First-principles data

formula, space group, theory, formation energy [eV per atom]
Co2Ni3As2, Ibam, r2SCAN, -0.10
Ba3Ga2Al2, Immm, r2SCAN, -0.38
RaMnH9, P63/mmc, r2SCAN, -0.18
BiAm3O3, C2/m, r2SCAN, -2.59
SrCaPd5As2, P4/mmm, r2SCAN, -0.76
Y3NiCu3, C2/m, r2SCAN, -0.26
Y4PTeSe2, P2/m, r2SCAN+rVV10, -1.92
ZrPdCu2, Pmmn, r2SCAN, -0.38